DFT results

Calculations on a complex of a native carbon interstitial and a silicon-on-carbon antisite ($\mathrm{C_{i}}$–$\mathrm{Si_{C}}$) in 4H-SiC (4H host, nearly Cs-symmetric S = 1/2 center at the carbon k site, net charge +1) with HSE (remark: this charge is never the stable one) yield a net spin on all the C atoms of 0.76 electrons and a net spin on all the Si atoms of 0.24 electrons.